First-principles data

## AuSn (10-10) (P6$_{3}$/mmc) deposited on BaSnO$_{3}$ (110) (Pm-3m), lattice match 2
r2SCAN+rVV10 with HSE06 band edges results
remark: this method failed a lab check: a barrier's change between two metals on one substrate
barrier height Φ$_{Bn}$: -0.466 eV
barrier height Φ$_{Bp}$: 3.05 eV

## W (110)/Ti-ended orthorhombic perovskite-structured CaTiO$_{3}$ (010) stack
r2SCAN+rVV10 with HSE06 band edges results
barrier height Φ$_{Bn}$: 0.306 eV

## MoTe$_{2}$ (001) (P2$_{1}$/m) deposited on ScF$_{3}$ (110) (Pm-3m)
r2SCAN+rVV10 with HSE06 band edges results
remark: this method failed a lab check: a barrier's change between two metals on one substrate
barrier height Φ$_{Bn}$: 1.90 eV
barrier height Φ$_{Bp}$: 6.90 eV

## Co (10-10) (P6$_{3}$/mmc) deposited on PbBrF (001) (P4/nmm), lattice match 2
r2SCAN+rVV10 with HSE06 band edges results
remark: this method failed a lab check: a barrier's change between two metals on one substrate
barrier height Φ$_{Bn}$: 1.21 eV
barrier height Φ$_{Bp}$: 2.06 eV